Computed values

| Compound | Case | Theory | Remark | E_TS − E_IS without zero-point energy [eV] |
|---|---|---|---|---|
| O migration toward the interior of CoSi at its Co/Si-terminated (100) facet | initial state: most stable subsurface site down to 2.15 Å, final state: most stable site 2.15–4.3 Å deep, moving atom: the most weakly adsorbed of 4 O per cell (5.1 nm⁻²), others remain adsorbed | rev-vdW-DF2 | not checked against measurements; magnetic, but relaxed without spin; not the effective barrier, as the route passes a lower minimum that would trap the atom | 2.21 |
| B migration toward the Sc-terminated (010) face of ScSi from below | axes c < a < b, 1.7 B atoms/nm², from its most stable site 2.15 to 4.3 Å deep to that up to 2.15 Å deep | r2SCAN+rVV10 on rescaled rev-vdW-DF2 geometries | not checked against measurements; run without spin, though it may be magnetic; the saddle leads to a state with a displaced host atom; not the effective barrier, as the route passes a lower minimum that would trap the atom | 1.13 |
| migration of the P atom deeper into C54-type TiSi2 at its Si-terminated (111) surface | axes a < b < c, 1.5 P atoms/nm², from its most stable site up to 2.15 Å deep to that 2.15 to 4.3 Å deep | rev-vdW-DF2 | not checked against measurements; the clean surface is partly reconstructed; a host atom moved far off its site; metastable, as a structure with a displaced host atom lies over 1 eV lower; the saddle leads to a state with a displaced host atom; not the effective barrier, as the route passes a lower minimum that would trap the atom | 1.18 |
| H diffusion into the Ru(10-11) surface | initial state: most stable subsurface site down to 2.15 Å, final state: most stable site 2.15–4.3 Å deep, moving atom: the most weakly adsorbed of 10 H per cell (15.1 nm⁻²), others remain adsorbed | rev-vdW-DF2 | not checked against measurements; not the effective barrier, as the route passes a lower minimum that would trap the atom | 0.50 |
| outward migration of oxygen at Rh(111) | initial state: most stable site 2.15–4.3 Å deep, final state: most stable subsurface site down to 2.15 Å, moving atom: the most weakly adsorbed of 3 O per cell (5.3 nm⁻²), others remain adsorbed | r2SCAN+rVV10 on rescaled rev-vdW-DF2 geometries | not checked against measurements; the slab may have a lower magnetic state; not the effective barrier, as the route passes a lower minimum that would trap the atom | 1.69 |
| N migration toward the Si-terminated (021) face of ZrSi2 from below | axes c < a < b, 1.6 N atoms/nm², from its most stable site 2.58 to 5.16 Å deep to that up to 2.58 Å deep | r2SCAN+rVV10 on rescaled rev-vdW-DF2 geometries | not checked against measurements; not the effective barrier, as the route passes a lower minimum that would trap the atom | 0.51 |